r²SCAN predicts that CePd2Al in Pnma has a volume per atom of 19.5 Å^3/atom.
r²SCAN gives La<sub>2</sub>Pd<sub>4</sub>Al<sub>3</sub> in Cmce a volume per atom of 19.3 Å^3/atom.
r²SCAN gives CrCu48Sn15 in Fmm2 a volume per atom of 14.0 Å^3/atom.
r²SCAN gives BaNb<sub>8</sub>O<sub>14</sub> in Pbam a volume per atom of 12.5 Å^3/atom.
rev-vdW-DF2 gives Rb<sub>3</sub>PSe<sub>4</sub> in I-43m a volume per atom of 33.8 Å^3/atom.
r²SCAN gives PaSnSb in I4/mmm a volume per atom of 27.1 Å^3/atom.
r2SCANh gives TlAg<sub>7</sub>Ga<sub>8</sub>O<sub>16</sub> in C2/m a volume per atom of 12.1 Å^3/atom.
vdW-DF3-opt2 predicts that CsIrP in P4/nmm has a volume per atom of 30.6 Å^3/atom.